Crystal, Space group, Method, Result
Al4BAs5, R3m, SevenNet-0 (machine-learned potential), elastic constant C44 29.44 GPa; Poisson's ratio (Hill average) 0.298; Vickers hardness (empirical estimate) 4.859 GPa; longitudinal speed of sound in a polycrystal 5.418 km/s; transverse speed of sound in a polycrystal 2.906 km/s; elastic Debye temperature 347.4 K
cubic Gd₃ScC, Pm-3m, DFT-r2SCAN, elastic constant C44 28.51 GPa; largest spin moment on one atom 7.189 μB; Poisson's ratio (Hill average) 0.283; longitudinal speed of sound in a polycrystal 3.966 km/s; transverse speed of sound in a polycrystal 2.180 km/s; elastic Debye temperature 244.1 K
tetragonal SrGaAlS₄, P4/nbm, PET-OMAD-S (machine-learned potential), elastic constant C44 20.32 GPa; Poisson's ratio (Hill average) 0.253; longitudinal speed of sound in a polycrystal 4.576 km/s; transverse speed of sound in a polycrystal 2.632 km/s; elastic Debye temperature 306.5 K
tetragonal Zr₄PdZn, P4/mmm, PET-OMat-S (machine-learned potential), elastic constant C44 59.79 GPa; Poisson's ratio (Hill average) 0.343; longitudinal speed of sound in a polycrystal 4.540 km/s; transverse speed of sound in a polycrystal 2.222 km/s; elastic Debye temperature 271.9 K
hexagonal SrSi₄O₉, P-6c2, SevenNet-0 (machine-learned potential), elastic constant C44 59.08 GPa; highest zone-centre vibration of the computed cell 1130 cm⁻¹; Poisson's ratio (Hill average) 0.281; longitudinal speed of sound in a polycrystal 7.989 km/s; transverse speed of sound in a polycrystal 4.412 km/s; elastic Debye temperature 634.8 K
cubic Rb₂HgTe, Fm-3m, DFT-PBEsol, elastic constant C44 12.46 GPa; Poisson's ratio (Hill average) 0.257; longitudinal speed of sound in a polycrystal 2.245 km/s; transverse speed of sound in a polycrystal 1.284 km/s; elastic Debye temperature 126.5 K
trigonal potassium metagallate (KGaO₂), P-3m1, PET-MAD-S 1.6 (machine-learned potential), elastic constant C44 40.49 GPa; Poisson's ratio (Hill average) 0.286; longitudinal speed of sound in a polycrystal 6.436 km/s; transverse speed of sound in a polycrystal 3.521 km/s; elastic Debye temperature 508.2 K
tetragonal Al₆As₅Sb, P-4m2, PET-OMat-S (machine-learned potential), elastic constant C44 47.29 GPa; Poisson's ratio (Hill average) 0.256; Vickers hardness (empirical estimate) 5.624 GPa; longitudinal speed of sound in a polycrystal 5.535 km/s; transverse speed of sound in a polycrystal 3.171 km/s; elastic Debye temperature 360.6 K